DFT results

With RPBE//rev-vdW-DF2, we obtain for the reaction Ru(cyclo[CH2CHCHCHCHCH])(CO)3* → Ru(CO)3* + cyclo[CH2CHCHCHCHCH]* on Ru(0001) (remark: this method puts whole depositions too far uphill) a reaction energy for separately adsorbed reactants and products of -1.02 eV.